Simulation summary

Within r²SCAN+rVV10, one Re atom on a free-standing octahedral (1T) HfSe2 monolayer missing one Se atom from the upper face and a nearest Se atom from the lower face (initial adsorption site, periodic layer of 46 atoms per supercell) is found to have an E_HOMO vs. vacuum level on the side with the atom of -5.57 eV and an E_LUMO − E_vac (atom side) of -4.88 eV.

one Zr atom on substrate-free monolayer 1H-MoSe2 with one vacant Mo site (initial adsorption site, periodic layer of 80 atoms per supercell) was studied in r²SCAN+rVV10, where its E_HOMO vs. vacuum level on the side with the atom equals -4.42 eV and its E_LUMO − E_vac (atom side) equals -4.12 eV.